| crystal | symmetry | system | method | remark | result |
|---|---|---|---|---|---|
| hafnon (HfSiO4) | - | P substitutional on Si (PSi), charge 0, spin 1/2, about C2 symmetry, nucleus: O with 1 P at 1.68 Å and 2 Hf at 2.12 to 2.17 Å, 1.68 Å from the atom with the most spin, mean of 2 alike | DD-PBE0 on HSE06 geometries | this charge is never the stable one | ¹⁷O Fermi contact term -150 MHz; oxygen-17 anisotropic hyperfine constant b, defined by A∥ = a + 2b -27.7 MHz; ¹⁷O C_Q -4.20 MHz; atomic spin population (Voronoi partitioning) 0.173 electrons |
| monoclinic HfO2 | P2_1/c, No. 14 | W substitutional on Hf (WHf), charge -2, spin 1, about C1 symmetry, nucleus: O with 3 Hf at 2.14 to 2.20 Å and 1 W at 2.36 Å, 2.36 Å from the atom with the most spin | PBEsol on HSE06 geometries | this charge is never the stable one | ¹⁷O Fermi contact term -6.57 MHz; oxygen-17 anisotropic hyperfine constant b, defined by A∥ = a + 2b -1.49 MHz; ¹⁷O C_Q -0.70 MHz; atomic spin population (Voronoi partitioning) 0.060 electrons |
| alpha-quartz SiO2 | - | vacancy–Zr defect pair (VO–ZrSi), charge -1, spin 1/2, about C1 symmetry, nucleus: O with 2 Si at 1.61 to 1.62 Å, 3.55 Å from the atom with the most spin | PBEsol on HSE06 geometries | - | ¹⁷O Fermi contact term -17.3 MHz; oxygen-17 anisotropic hyperfine constant b, defined by A∥ = a + 2b -0.68 MHz; ¹⁷O C_Q -5.20 MHz; atomic spin population (Voronoi partitioning) 0.029 electrons |
| monoclinic indium gallium zinc oxide InGaZnO4 | P2/m, No. 10 | S substitutional on O (SO), Ga and Zn ordered in rows, charge +3, spin 1/2, on the O site with 3 In and 1 Zn at a mean 2.12 Å, about C1 symmetry, nucleus: O with 1 Zn at 2.02 Å, 2 In at 2.16 to 2.20 Å and 1 S at 2.27 Å, 2.27 Å from the atom with the most spin | HSE06 hybrid DFT | this charge is never the stable one | ¹⁷O Fermi contact term -93.5 MHz; oxygen-17 anisotropic hyperfine constant b, defined by A∥ = a + 2b -48.4 MHz; ¹⁷O C_Q -4.41 MHz; EFG asymmetry parameter η 0.30; atomic spin population (Voronoi partitioning) 0.301 electrons; N_s↑ − N_s↓ in the atom's PAW sphere 0.013 electrons |
| corundum (Al2O3) | - | vacancy–F defect pair (VO–FO), charge 0, spin 1/2, about C1 symmetry, nucleus: O with 4 Al at 1.85 to 2.01 Å, 3.06 Å from the atom with the most spin | HSE06 hybrid DFT | - | ¹⁷O Fermi contact term -38.4 MHz; oxygen-17 anisotropic hyperfine constant b, defined by A∥ = a + 2b -5.20 MHz; ¹⁷O C_Q 2.53 MHz; EFG asymmetry parameter η 0.47; atomic spin population (Voronoi partitioning) 0.042 electrons; N_s↑ − N_s↓ in the atom's PAW sphere 0.004 electrons |
| beta-Ga2O3 | C2/m | vacancy of Ga next to interstitial H, charge -1, spin 1/2, on the Ga site with 4 O at a mean 1.84 Å, about Cs symmetry, nucleus: O with 2 Ga at 1.98 Å, with the most spin | r²SCAN on HSE06 geometries | in a test radical the isotropic part was over 25% off the all-electron value | ¹⁷O Fermi contact term -102 MHz; oxygen-17 anisotropic hyperfine constant b, defined by A∥ = a + 2b -131 MHz |
| wurtzite ZnO | P63mc | Cu on Zn's site, charge +1, spin 1, about C1 symmetry, nucleus: O with 1 Cu at 1.91 Å and 3 Zn at 1.99 to 2.02 Å, 1.91 Å from the atom with the most spin | PBEsol on HSE06 geometries | - | ¹⁷O Fermi contact term -3.96 MHz; oxygen-17 anisotropic hyperfine constant b, defined by A∥ = a + 2b 4.82 MHz; atomic spin population (Voronoi partitioning) 0.119 electrons |
| monoclinic ZrO2 | P2_1/c, No. 14 | Fe substitutional on Zr (FeZr), charge -1, spin 5/2, about C1 symmetry, nucleus: O with 3 Zr at 2.14 to 2.30 Å and 1 Fe at 2.17 Å, 2.17 Å from the atom with the most spin | r²SCAN on HSE06 geometries | in a test radical the isotropic part was over 25% off the all-electron value | ¹⁷O Fermi contact term -9.64 MHz; oxygen-17 anisotropic hyperfine constant b, defined by A∥ = a + 2b -2.24 MHz |
| bixbyite In2O3 | Ia-3, No. 206 | Fe substitutional on In (FeIn), charge +1, spin 2, on the In site with 6 O at a mean 2.19 Å, about C2 symmetry, nucleus: O with 1 Fe at 2.03 Å and 3 In at 2.17 to 2.24 Å, 2.03 Å from the atom with the most spin, mean of 2 alike | r²SCAN on HSE06 geometries | in a test radical the isotropic part was over 25% off the all-electron value | ¹⁷O Fermi contact term -4.40 MHz; oxygen-17 anisotropic hyperfine constant b, defined by A∥ = a + 2b 0.37 MHz |